Computed values

PtAuIn3 (space group P2/m, no. 10), 1 + 1 superlattice | v2-sregTM | density of states N(E) averaged over approximately E_F ± 0.4 eV 0.309 states/eV per atom
ordered MnAl0.5In0.25Ga0.25 (space group P4/mmm, no. 123), 2 + 2 superlattice | rVV10 | density of states N(E) averaged over approximately E_F ± 0.4 eV 0.593 states/eV per atom | spin polarization near the Fermi level -36.39 % | largest atomic spin magnetic moment 2.642 μB | spin-orbit-induced magnetic anisotropy energy (positive for an easy axis) 0.197 meV/atom | E_MCA/V (easy axis positive) 2.211 MJ/m³ | orbital moment m_orb of the most strongly magnetic element 0.025 μB
Ni2Ga2Al (space group P-3m1, no. 164) | PBEsol | density of states N(E) averaged over approximately E_F ± 0.4 eV 0.279 states/eV per atom
Pt4CuAuIn2 (space group P4/mmm, no. 123), 1 + 1 superlattice | LDA | density of states N(E) averaged over approximately E_F ± 0.4 eV 0.279 states/eV per atom
SiGe3C (space group Imm2, no. 44) | r2SCAN | density of states N(E) averaged over approximately E_F ± 0.4 eV 0.040 states/eV per atom
FePtCo2Pd8 (space group Pm, no. 6) | r2SCAN | density of states N(E) averaged over approximately E_F ± 0.4 eV 0.837 states/eV per atom | spin polarization near the Fermi level -43.06 % | largest atomic spin magnetic moment 3.512 μB
Nb2S (space group P4/nmm) | rev-vdW-DF2 | density of states N(E) averaged over approximately E_F ± 0.4 eV 0.593 states/eV per atom
TaZrInAl (space group P4mm, no. 99) | HSE06 | density of states N(E) averaged over approximately E_F ± 0.4 eV 0.400 states/eV per atom